{"formula": "[TiF₃(H₂O)₃] + F⁻ = [TiF₄(H₂O)₂]⁻ + H₂O in water", "xc": "ωB97M-V/SMD//B3LYP-D4 with no outer waters", "remark": "this method missed its lab check; the method's mean absolute error on like measurements is 8.1 log units", "lg K for complex formation at 25 °C": 14.1, "standard-state reaction Gibbs free energy (25 °C) [kJ/mol]": -80.3}
{"formula": "amorphous In-Ga-Zn oxide (In:Ga:Zn = 1:3:2)", "case": "Ga atom (bonded to 4 O at 1.85 to 1.88 Å) (the lower in coupling of 2 such), defect-free, quenched sample 7", "xc": "HSE06 on r²SCAN geometries", "remark": "such values missed their lab check; a learned potential made the glass", "C_Q(⁷¹Ga) [MHz]": -15.3}